First-principles data

r²SCAN ΔSCF predicts that an O atom (neighbours Ga at 1.87 Å (which has 4 O), In at 2.07 Å (5 O), In at 2.13 Å (4 O); 3.26 Å from the defect) at an O vacancy (charge 0; the missing O was bonded to 2 In and 1 Ga; nearest metals In at 1.9 Å, In at 1.9 Å, Ga at 3.0 Å, In at 3.1 Å and Ga at 3.5 Å) in amorphous InGaZnO4 (a-InGaZnO4) (remark: not checked against measurements; a learned potential made the glass) has a core-level O 1s binding-energy shift (relative to its element's mean in the defect-free film) of -0.44 eV. optB86b-vdW on r²SCAN geometries predicts that Al migration by the vacancy mechanism in ZrB2 (P6/mmm) (on Zr's site, paired with a vacancy of Zr) (remark: not checked against measurements; activation energies built on it missed their lab check) has a migration barrier (within the (001) plane) of 4.91 eV, a upper bound on the migration barrier (in all three dimensions) of 8.25 eV and a top of the highest hop in which the guest moves (above the lowest guest-vacancy pair) of 1.00 eV.